Computed values

According to HSE06, an O vacancy with added NH near the interface of SiO2 on the polar faces of 4H-SiC (0.9 Å deep in amorphous SiO<sub>2</sub> measured from interface 1, SiO<sub>2</sub> on the (0001) Si face of 4H-SiC) (remark: one site in one model; shallow levels aren't counted) has an energetically favored charge state across the whole 4H-SiC bandgap of 0.00 e.